Calculated properties

| Compound | Case | Functional | Remark | QCC C_Q for Zn-67 [MHz] | Electric-field-gradient (EFG) asymmetry η |
|---|---|---|---|---|---|
| amorphous InGaZnO4 of low density (5.53 g/cm³) | Zn atom (bonded to 4 O; 3.97 Å from the defect) at interstitial H (charge -1; as H on metal; nearest metals Zn at 1.7 Å, In at 1.9 Å, Zn at 2.9 Å, In at 2.9 Å and In at 3.4 Å) | r2SCAN | such values missed their lab check; a learned potential made the glass; usually not the lowest form at this charge | -21.9 | 0.80 |